Formula & Symmetry & Case & Theory & Remark & Result \\
\hline
La2Pt2GaGe5 & Amm2 & - & r2SCAN meta-GGA & - & density of states within about 0.4 eV of the Fermi level 0.301 states/eV per atom; energy of mixing from LaPtGa3 and LaPtGe3 in the I4mm structure -8.447 meV/atom \\
Ni3CuAl6 & P3m1 & - & r²SCAN+rVV10 & - & density of states within about 0.4 eV of the Fermi level 0.215 states/eV per atom \\
Pt$_5$Ag$_7$ & Pm, monoclinic & neutral interstitial oxygen (O$_{\mathrm{i}}$), cell size N$_{atoms}$ = 36 & DFT (PBEsol) & - & density of states within about 0.4 eV of the Fermi level 0.503 states/eV per atom \\
Ga$_6$AlSn & P4/mmm, tetragonal & neutral vacant gallium site (VGa) (next to 4 Al and 8 Ga), cell size N$_{atoms}$ = 32 & DFT (PBEsol) & doubtful & density of states within about 0.4 eV of the Fermi level 0.477 states/eV per atom \\
TaNbWVS$_8$ & Pmm2, orthorhombic & - & r²SCAN+D3(BJ)-ATM & - & density of states within about 0.4 eV of the Fermi level 0.301 states/eV per atom; largest spin moment on one atom 1.303 μB \\
Mn2CoNi5 & P4/mmm & - & r2SCAN meta-GGA & - & density of states within about 0.4 eV of the Fermi level 0.633 states/eV per atom; spin polarisation near the Fermi level -41.50 %; largest spin moment on one atom 3.646 μB \\
NbSnTe$_3$Se & Pm, monoclinic & - & HSE03 & - & density of states within about 0.4 eV of the Fermi level 0.339 states/eV per atom \\
Y$_8$ZnTe$_4$Se$_3$ & R-3m, rhombohedral & neutral vacant tellurium site (VTe) (site 1 of 2), cell size N$_{atoms}$ = 32 & optB88-vdW & - & density of states within about 0.4 eV of the Fermi level 0.544 states/eV per atom \\
Al4P3N & Pm-3m & - & DFT (PBEsol) & - & density of states within about 0.4 eV of the Fermi level 0.259 states/eV per atom; shear modulus (Hill average) 72.62 GPa; Young's modulus (Hill average) 182.3 GPa; highest zone-centre vibration of the computed cell 412.6 cm⁻¹; Poisson's ratio (Hill average) 0.255; longitudinal speed of sound in a polycrystal 8.406 km/s \\
In$_2$PSb & P-1, triclinic & germanium-for-phosphorus substitution (GeP) (6-fold site), sublattice concentration 1/9 & HSE06 hybrid DFT & - & density of states within about 0.4 eV of the Fermi level 0.246 states/eV per atom \\
Ge7Si6C3 & R3m & As substituting for Ge (site 1 of 7), 4.76% As & DFT-LDA & - & density of states within about 0.4 eV of the Fermi level 0.163 states/eV per atom \\
Y$_6$As$_2$PTe$_3$ & P-1, triclinic & - & HISS & - & density of states within about 0.4 eV of the Fermi level 0.288 states/eV per atom \\
Ca$_2$Rh$_3$Al & R-3m, rhombohedral & neutral aluminum on the calcium site (AlCa), cell size N$_{atoms}$ = 24 & rev-vdW-DF2 & - & density of states within about 0.4 eV of the Fermi level 0.658 states/eV per atom \\
Pt4GaSi & P4/mmm & Cu substituting for Ga, 1 in 4 & DFT (PBEsol) & - & density of states within about 0.4 eV of the Fermi level 0.285 states/eV per atom \\
FeAuZn & P4/nmm, tetragonal & - & AM05 & - & density of states within about 0.4 eV of the Fermi level 0.583 states/eV per atom; spin polarisation near the Fermi level -37.36 %; largest spin moment on one atom 2.447 μB \\
RhBiS$_2$ & R-3m, rhombohedral & oxygen-for-sulfur substitution (OS), sublattice concentration 1/14 & DFT-LDA & - & density of states within about 0.4 eV of the Fermi level 0.283 states/eV per atom \\